{"compound": "interstitially incorporated Cu in H-containing amorphous SiBCN (8% H)", "system": "in charge state +2, EF = (E_VBM + E_CBM)/2, averaged over the most favourable site per cell", "method": "r²SCAN", "remark": "not checked against measurements; the glass is a bond-switching model; the guest binds to a flaw of the glass in some cells; an electronic state is unsure; the glass settled further in some cells", "solution energy relative to bulk Cu [eV]": 1.68, "incorporation energy relative to an isolated Cu atom [eV]": -2.22}
{"compound": "N_O defect in a-In-Ga-O (In/Ga = 1/2)", "system": "at an O site originally bonded to Ga at 1.79 Å, Ga at 1.83 Å, Fermi level at the conduction band minimum, against ½N2 and ½O2", "method": "DD-PBE0", "remark": "a learned potential made the glass; not checked against measurements, and a related check on crystals missed; a single hole may be bound too weakly; one site in one model", "defect formation energy, q = 0 [eV]": 4.61}
{"compound": "Cl_O in amorphous In-Ga-Zn-O (In:Ga:Zn = 2:2:1)", "system": "mean over sites, EF = Ec, versus ½Cl₂ and ½O₂", "method": "DD-PBE0", "remark": "a learned potential made the glass; not checked against measurements; some of its traps are shallow in r2SCAN, and may ionise in a larger cell", "defect formation energy, q = -1 [eV]": 2.82}
{"compound": "non-crystalline Si₂N₂O with functional groups at areal densities of 1.7 nm⁻² (NH₂), 3.4 nm⁻² (OH) and 3.4 nm⁻² (NH)", "system": "etch step (*NH)2(*O)Si(OH) + H2O(g) → (*NH)(*O)Si(OH)2 + *NH2 (H2O breaking the Si-N back bond), at the silicon atom that originally has 1.62 and 1.66 Å Si-O bonds and 1.70 and 1.73 Å Si-N bonds, losing the 1.73 Å bond, 1.18 nm² per cell", "method": "HSE06-D3(BJ)//r2SCAN+rVV10", "remark": "its edge-sharing tetrahedra may be unusually reactive; one patch of a glass that a learned potential made; one site of one small amorphous model; the surface is metastable, as it has a lower form", "calculated thin-slab band gap including surface states with the products adsorbed [eV]": 5.28}
{"compound": "reaction RuCp2(g) + Al(C2H5)3(g) → RuAl(s) + 2 CpH(g) + 3 C2H4(g) + 1/2 H2(g)", "method": "optB88-vdW//rev-vdW-DF2", "remark": "this method missed its lab check, putting depositions too far uphill", "electronic energy change of the reaction, ΔE [eV]": 1.42, "ΔG at 200 °C with each gas at 1 bar [eV]": -1.28, "ΔG at 300 °C with each gas at 1 bar [eV]": -1.79, "ΔG at 400 °C with each gas at 1 bar [eV]": -2.28}
{"compound": "amorphous Ga-Zn oxide (Ga:Zn = 1:5)", "system": "Zn atom (bonded to 4 O; 3.09 Å from the defect) at interstitial H (charge +1; as a hydroxyl; nearest metals Ga at 2.3 Å, Zn at 2.6 Å, Ga at 2.7 Å, Zn at 2.9 Å and Zn at 3.1 Å)", "method": "r²SCAN", "remark": "such values missed their lab check; a learned potential made the glass", "nuclear quadrupole coupling constant C_Q of ⁶⁷Zn [MHz]": -22.6, "asymmetry parameter η of the electric field gradient tensor": 0.46}
{"compound": "surface-hydroxylated m-HfO₂(-111) (2.3 OH_t and 2.3 OH_br per nm²)", "system": "C atom (bonded to 2 H and 2 C; one of 2 alike) of intact adsorbed tricarbonyl(1,3-cyclohexadiene)ruthenium, adsorbate coverage of 0.76 per nm²", "method": "r2SCAN ΔSCF on r2SCAN+rVV10 geometries", "remark": "its lab check passed, but had no case like this", "C 1s core-level binding energy (CLBE, from the surface's pre-adsorption vacuum level, aligned to one measured peak) [eV]": 290.48}
{"compound": "perovskite SrTiO3 with 1 Ga for Ti and 1 interstitial H in 4 formula units", "system": "lowest arrangement found, stress-free, space group Pm, pseudocubic axes a ≤ b ≤ c, single domain at 0 K and fixed strain", "method": "PBEsol", "remark": "the same calculation in r2SCAN+rVV10 missed its lab check; a very soft mode makes the permittivity uncertain along one axis; functionals disagree over twofold along one direction; the cell is polar, so this may be a frozen ferroelectric's response; omits the quantum motion that keeps real SrTiO3 non-polar", "lowest eigenvalue of ε(0)": 61.5, "middle eigenvalue of the static dielectric tensor": 77.0, "maximum principal static relative permittivity": 325}
{"compound": "diamond cubic Si", "system": "sulfur-vacancy complex (S(Si)–V(Si)), charge -1, spin 1/2, about Cs symmetry, nucleus: Si with 4 Si at 2.36 to 2.38 Å, 6.24 Å from the atom with the most spin, mean of 2 alike", "method": "PBEsol on HSE06 geometries", "remark": "not a gapped ground state in this method; sensitive to the k-mesh; rough, as it's sensitive to the k-mesh; the isotropic part lacks core polarization", "²⁹Si a_iso [MHz]": -7.05, "axial spin-dipolar term b of the ²⁹Si A-tensor (A∥ = a_iso + 2b) [MHz]": -0.83}
{"compound": "beta-Si₃N₄", "system": "tantalum atom occupying a silicon lattice site (Ta(Si)), spin magnetic moments of 1 and 0 μB in charge states -2 and -3, respectively", "method": "r²SCAN", "remark": "such values missed their lab check", "E_rel (q = -2, from the q = -3 geometry) [eV]": 1.54, "E_rel (q = -3, from the q = -2 geometry) [eV]": 1.33}
{"compound": "gas-phase dissociative ionization e⁻ + EtCHO → CH3CH2CO⁺ + H + 2 e⁻", "system": "parent molecule: propanal", "method": "B2GP-PLYP-D3(BJ)//ωB97X-D3(BJ)", "remark": "this method's mean absolute error is over its lab check's limit", "0 K thermochemical threshold energy [eV]": 10.41}
{"compound": "InGaZnO₄ in the amorphous phase", "system": "Zn atom (bonded to 4 O; 2.38 Å from the defect) at interstitial H (charge -1; as a hydroxyl; nearest metals Zn at 2.4 Å, Zn at 2.4 Å, Zn at 2.4 Å, Zn at 2.9 Å and Zn at 3.0 Å)", "method": "LAK on r2SCAN geometries", "remark": "such values missed their lab check; a learned potential made the glass; metals trap two of the electrons, and in HSE06 such forms are almost never as stable as charge +1; includes a lasting rearrangement of the glass", "nuclear quadrupole coupling constant C_Q of ⁶⁷Zn [MHz]": -26.1}
{"compound": "near-interfacial oxygen vacancy in the HfO₂/Si(001) system", "system": "in a-HfO₂ at a distance of 0.3 Å from interface 1, where the upper Si(001) surface meets HfO₂, position coordinated to 1 Hf and 2 Si", "method": "HSE06", "remark": "one site in one model", "net spin polarization N↑ − N↓ in charge state +1 [μ_B]": 1, "d_min(Si-Hf) across the vacancy, q = +1 [Å]": 3.68, "Hirshfeld spin moment of the Si atom carrying the most spin, charge state +1 [μ_B]": 0.52}
{"compound": "baddeleyite (ZrO₂)", "system": "defect pair of a niobium atom occupying a zirconium lattice site and an interstitial hydrogen atom (Nb(Zr)–Hᵢ), defect charge -1, C1 point symmetry", "method": "PBEsol at r2SCAN's lattice", "d(H–Nb) at the defect [Å]": 1.802}
{"compound": "breaking of the Si-Ge bond in a cluster model of SiGe, SiH₂(GeH₃)-GeH₃, on reaction with NH₃ in the aqueous phase", "system": "3 extra explicit H2O, [etchant] = 1 M, direct route, no adduct", "method": "PBE0-D3(BJ)/SMD//B3LYP-D4", "remark": "this method missed its lab check; no saddle was found, so a constrained structure stands in for it", "G_rel of the first TS (Si-N forming, Si-Ge breaking) at 25 °C, referenced to the free reactants [kJ/mol]": 122.3}
{"compound": "(0001) face of wurtzite-structure ZnO after hydroxylation, carrying 5.6 OH bridges per nm²", "system": "surface Zn atom (bonded to 3 O, and to N of the adsorbate; 1.2 Å below the adsorbate-free surface's top heavy atom) beside the adsorbed product of the step O-H* + Sn(NMe2)4 → O-Sn(NMe2)3* + HNMe2, adsorbate coverage of 0.92 per nm²", "method": "r2SCAN ΔSCF on r2SCAN+rVV10 geometries", "remark": "its lab check passed, but had no case like this; the slab has an unscreened polarization field; the slab's own field lowers the top's lines by roughly 0.2 eV against the substrate's; the product may have lower forms", "zinc 2p3/2 core-electron binding energy shift (ΔCEBE) from the same level in the substrate [eV]": 0.18, "initial-state component of the Zn 2p3/2 binding energy shift with respect to the substrate line [eV]": 0.21}
{"compound": "cyclo[CH2CH2CHCHCH] adsorbed on Si-terminated C54-TiSi2(111)", "method": "rev-vdW-DF2", "d_min(C–Si), adsorbate C to surface Si [Å]": 1.94, "d_max(C-C) within the adsorbate [Å]": 1.55}
{"compound": "reaction Ru(EtCp)* + H* → Ru* + EtCpH* on Ru(10-11)", "system": "EtCpH: 1-ethylcyclopentadiene", "method": "RPBE//rev-vdW-DF2", "remark": "the saddle is only one stage's, and another may be higher; DFT didn't follow the whole path", "transition-state energy relative to the separately adsorbed reactants [eV]": 2.83}
{"compound": "Sr + Mo system (two neutral atoms in free space)", "system": "lowest of the calculated electronic states", "method": "scalar-relativistic r2SCAN", "highest occupied orbital eigenvalue εH at 0.8 Å [eV]": -5.56, "highest occupied orbital eigenvalue εH at 0.9 Å [eV]": -5.79, "highest occupied orbital eigenvalue εH at 1 Å [eV]": -4.85, "highest occupied orbital eigenvalue εH at 1.1 Å [eV]": -5.37, "highest occupied orbital eigenvalue εH at 1.2 Å [eV]": -4.42, "highest occupied orbital eigenvalue εH at 1.3 Å [eV]": -3.92}
{"compound": "atomic Cl adsorbed on hydroxylated anatase TiO2(001), with 4.7 terminal OH per nm²", "system": "0.78 adsorbates per nm²", "method": "rev-vdW-DF2//r2SCAN+rVV10", "remark": "not checked against measurements; the real surface's reconstruction is left out", "adsorption energy (negative if bound) [eV]": -0.72, "energy of adsorption from half an isolated Cl₂ molecule [eV]": 0.70}
{"compound": "zincblende CdTe", "space_group": "F-43m", "system": "gold atom occupying a cadmium lattice site (Au(Cd))", "method": "r2SCAN+rVV10 with HSE06 band edges", "remark": "a further charge may be stable; this method missed its lab check", "highest thermodynamically stable charge state [e]": 0.00, "lower limit of the stable charge states [e]": -1}
{"compound": "reaction 6 Al(C2H5)3(g) + 1/2 [ScCl3]2(g) → Al3Sc(s) + 3 Al(C2H5)2Cl(g) + 12 C2H4(g) + 6 H2(g)", "method": "RPBE//rev-vdW-DF2", "remark": "this method missed its lab check, putting depositions too far uphill", "electronic energy change of the reaction, ΔE [eV]": 9.18, "ΔG at 200 °C with each gas at 1 bar [eV]": -1.32, "ΔG at 300 °C with each gas at 1 bar [eV]": -3.16, "ΔG at 400 °C with each gas at 1 bar [eV]": -4.98}
{"compound": "an adlayer of CH3O on Mo(321)", "system": "1.11 nm² cell", "method": "rev-vdW-DF2", "remark": "a forced packing, past saturation", "φ (coverage 12.6 nm⁻²) [eV]": 2.46, "adsorbate Bader charge, averaged over the adlayer, at 12.6 adsorbates/nm² [e]": -0.62}
{"compound": "orthorhombic Ni₂Si", "space_group": "Pnma", "system": "diffusion of interstitial fluorine, highest-energy TS for 3D migration, F coordination: 2 Si + 4 Ni", "method": "r²SCAN", "remark": "rough, from a coarse k-mesh", "defect relaxation volume [Å3]": 13.7}